Calculated properties

slab model of the monoclinic HfO2 (-101) surface (P21/c, free-standing, 8 cation layers), after adsorption of 3 HF per 35 Å² on each of the two surfaces
functional: r2SCAN+rVV10
remark: not checked against measurements
effective coordination number in cation layer 1 (counted from the surface, mean of both faces): 6.6
effective coordination number in cation layer 2 (counted from the surface, mean of both faces): 6.7
effective coordination number in cation layer 3 (counted from the surface, mean of both faces): 6.8
effective coordination number in cation layer 4 (counted from the surface, mean of both faces): 6.8

unsupported 5-cation-layer Hf0.5Zr0.5O2 (101) slab cleaved from the tetragonal P42/nmc phase, Miller indices referred to a 3.6 × 3.6 × 5.2 Å cell, alternating Hf and Zr planes, 1 H2O adsorbed per 45 Å² cell on each surface
functional: r2SCAN+rVV10
remark: not checked against measurements; sensitive to the arrangement of H
effective coordination number in cation layer 1 (counted from the face with the higher vacuum level): 5.9
effective coordination number in cation layer 2 (counted from the face with the higher vacuum level): 6.7
effective coordination number in cation layer 3 (counted from the face with the higher vacuum level): 6.8
effective coordination number in cation layer 4 (counted from the face with the higher vacuum level): 6.7
effective coordination number in cation layer 5 (counted from the face with the higher vacuum level): 5.9

free-standing ZrO2 slab (parent phase: antipolar orthorhombic Pbca, orientation: (100), cation layers: 6), reference cell for hkl: 10.1 × 5.3 × 5.1 Å, adsorbate loading per face: 3 H2O per 27 Å²
functional: r2SCAN+rVV10
remark: not checked against measurements
effective coordination number in cation layer 1 (counted from the surface, mean of both faces): 6.8
effective coordination number in cation layer 2 (counted from the surface, mean of both faces): 6.8
effective coordination number in cation layer 3 (counted from the surface, mean of both faces): 6.8

isolated GaN(0001) slab of 3 cation planes built from the P6_3mc wurtzite phase, bare, faces named by its polarization as cut
functional: r2SCAN+rVV10
remark: not checked against measurements; the film left that phase as it relaxed, and what it became depends on the search
effective coordination number in cation layer 1 (counted from the polarization's positive face): 3.0
effective coordination number in cation layer 2 (counted from the polarization's positive face): 3.0
effective coordination number in cation layer 3 (counted from the polarization's positive face): 3.0

anatase TiO2 (112) (bulk I41/amd, free-standing slab, 4 cation layers), clean surface
functional: r2SCAN+rVV10
remark: not checked against measurements
effective coordination number in cation layer 1 (counted from the surface, mean of both faces): 4.2
effective coordination number in cation layer 2 (counted from the surface, mean of both faces): 5.9

unsupported ultrathin film of alpha-phase Al2O3 (corundum, R-3c) consisting of 12 cation layers parallel to (10-10), hkl relative to a 4.8 Å × 4.8 Å × 13.0 Å cell, unpassivated
functional: r2SCAN+rVV10
remark: not checked against measurements
effective coordination number in cation layer 1 (counted from the surface, mean of both faces): 3.8
effective coordination number in cation layer 2 (counted from the surface, mean of both faces): 5.0
effective coordination number in cation layer 3 (counted from the surface, mean of both faces): 5.5
effective coordination number in cation layer 4 (counted from the surface, mean of both faces): 5.7
effective coordination number in cation layer 5 (counted from the surface, mean of both faces): 5.8
effective coordination number in cation layer 6 (counted from the surface, mean of both faces): 5.8